First-principles data

According to r2SCAN, Hf2 Ir3 Ti1 Zn3 (No. 63) has an E_f of -0.8 eV per atom. At the r2SCAN level, Bi12 Mo3 O36 Te2 W1 (No. 1) shows an E_f of -1.6 eV per atom. At the r2SCAN's bands fitted to HSE06's (with spin-orbit coupling) level, NbFeSb half-Heusler shows an energy gap E_g of the band structure used, at the HSE06+SOC level of 1.25 eV. According to vdW-DF3-opt2, Be1 N1 Na1 (No. 160) has an average volume per atom of 11 Å³ per atom.